Calculated properties

compound  system  theory  remark  result
H–Si(100)(2×1) with one Si–H bond per dimer atom  band of the skeletal bend at N bonded to two C and Hf (mixed with the skeletal bend at Hf bonded to three N and Si; the 2nd highest in wavenumber of 3 such; one mode per cell) at the reacting site after the step Si-H* + Hf(NEt2)4 → Si-Hf(NEt2)3* + HNEt2, 1.2 nm² supercell  PBEsol  not checked against measurements; the product may have lower forms; rough, from few k-points  infrared intensity per cell, sum of the two in-plane polarizations 34 km/mol
α-cristobalite SiO2(101) with 4.9 single silanols per nm²  band of the Si-O stretch of OH bonded to In and Si (one mode per cell) at the reacting site after the step O-SiMe3* + InMe3 → O-InMe2* + SiMe4 (earlier: SiMe3(NMe2) binds at O-H and loses NMe2 as HNMe2), 1.6 nm² cell  rev-vdW-DF2  not checked against measurements; the product may have lower forms  infrared intensity I⊥ (per cell, field perpendicular to the surface plane) 58 km/mol
β-Si3N4(0001) with 6.0 NH2 and 6.0 NH per nm²  band of the symmetric N-H stretch of NH2 bonded to Hf (3 modes per cell) at the reacting site before the step N-H* + N-Hf(NH2)3* → (N)2Hf(NH2)2* + NH3 (earlier: HfCl4 binds at N-H and loses Cl as HCl, then NH3 replaces the grafted group's Cl with NH2, releasing HCl (three times)), 1.5 nm² cell  PBEsol  not checked against measurements  infrared intensity I⊥ (per cell, field perpendicular to the surface plane) 0.3 km/mol